DFT results

Formula & Space group & Functional & Bulk modulus K [GPa] \\
\hline
BaSn2O3 & C2/c & r²SCAN & 44 \\
Mo3Ir5 & Amm2 & r²SCAN & 348 \\
monoclinic germanium phosphide & C2/m & r2SCAN+rVV10 & 34 \\
NbVMo$_{2}$B$_{4}$ & Amm2 & r²SCAN & 300 \\
Pr$_{2}$Au$_{5}$Zn$_{5}$ & Cmmm & r2SCAN+rVV10 & 114 \\
Gd$_{4}$SiTe$_{3}$ & I4/mmm & r²SCAN & 62 \\
Sm$_{5}$Tl$_{4}$ & I4/mmm & r²SCAN & 56 \\
Ba$_{8}$In$_{8}$O$_{19}$ & Cm & r²SCAN & 96 \\